{"compound": "clean (100)-oriented TiN surface", "system": "(2,4-dimethylpentadienyl)(ethylcyclopentadienyl)ruthenium adsorbed on a full inhibitor layer of ethanol (bound by EtOH → C2H5O* + ½ H2; 6.7 per nm²), less one molecule per cell,, 1.78 nm² cell", "method": "r2SCAN+rVV10", "shortest distance from the molecule's Ru to an inhibitor's H [Å]": 3.11, "height of the precursor's Ru above the undisturbed layer's top heavy atom [Å]": 2.6, "net Bader charge of the adsorbed molecule [e]": 0.02}
{"compound": "(101) surface of α-cristobalite SiO2 with 4.9 Q³ silanols/nm²", "system": "band of the Hf-O stretch of OH bonded to Hf (the higher in wavenumber of 2 such; one mode per cell) at the reacting site after the step Hf-O-H* + SiCl4 → Hf-O-SiCl3* + HCl (earlier: HfCl4 binds at O-H and loses Cl as HCl, then H2O replaces the grafted group's Cl with OH, releasing HCl (three times)), 1.6 nm² cell", "method": "DFT (PBEsol)", "remark": "the product may have lower forms", "mean length of the stretching bonds [Å]": 1.981}
{"compound": "two H trapped at one O vacancy in amorphous InGaZnO4", "method": "HSE06 hybrid DFT", "remark": "a learned potential made the glass; not checked against measurements; the RPA puts such levels lower in energy; some of its traps are shallow in r2SCAN, and may ionise in a larger cell", "standard deviation over sites of the transition level (+2/0) [eV]": 0.22, "standard deviation over sites of the transition level (+2/0, after any downhill hop at each charge) [eV]": 0.28}
{"compound": "beta-Si3N4", "space_group": "P63/m, #176", "system": "Mg_Si center, charge 0, spin 1, about Cs symmetry, nucleus: N with 2 Si at 1.73 to 1.74 Å and 1 Mg at 1.98 Å, with the most spin", "method": "HSE06 hybrid DFT", "principal ¹⁴N hyperfine value (smallest in size) [MHz]": -5.68, "principal ¹⁴N hyperfine value (middle in size) [MHz]": -6.25, "principal ¹⁴N hyperfine value (largest in size) [MHz]": 47.0, "core-polarization part of the isotropic ¹⁴N hyperfine coupling [MHz]": -17.6}
{"compound": "baddeleyite-type HfO2", "system": "W_i center, charge -3, spin 1/2, about C1 symmetry, nucleus: O with 4 Hf at 2.11 to 2.26 Å, 3.64 Å from the atom with the most spin", "method": "PBEsol on HSE06 geometries", "remark": "this charge is never the stable one", "isotropic ¹⁷O hyperfine coupling a [MHz]": -8.12, "axial ¹⁷O hyperfine coupling b (A∥ = a + 2b) [MHz]": -2.52, "quadrupole coupling eQVzz/h of ¹⁷O [MHz]": -0.95, "net spin on the atom (in its Voronoi cell) [electrons]": 0.042}
{"compound": "the gas-phase dissociative electron attachment e⁻ + InH(NH2)2 → In(NH2)2⁻ + H", "method": "ωB97M-V//ωB97X-D3(BJ)", "remark": "not checked against measurements", "thermochemical threshold energy at 0 K [eV]": 1.27}
{"compound": "Si(100)-p(2×2) (clean, buckled dimers)", "system": "band of the antisymmetric C-H stretch of CH3 bonded to N (mixed with the antisymmetric C-H stretch of CH3 bonded to C; the higher in wavenumber of 2 such; 6 modes per cell) at the reacting site after the step Hf(NEtMe)4 → Hf(NEtMe)3* + NEtMe*, 1.2 nm² cell", "method": "DFT (PBEsol)", "remark": "not checked against measurements; the product may have lower forms; rough, from few k-points", "infrared intensity (per cell, summed over both in-plane directions) [km/mol]": 88}
{"compound": "SiH4 adsorbed on GaN(10-10), with one NH2 on each top Ga and one H on each top N", "system": "coverage 1.01 per nm², intact", "method": "r2SCAN+rVV10", "remark": "not checked against measurements", "adsorption energy (negative if bound) [eV]": -0.28}